Simulation summary

r2SCAN+rVV10 predicts that a surface C atom (bonded to 5 Ti; level with the surface's top heavy atom; one of 13 alike) of clean TiC(100) has a C-Ti bond length (min) of 2.16 Å and a maximum bond distance r_max(C–Ti) of 2.20 Å.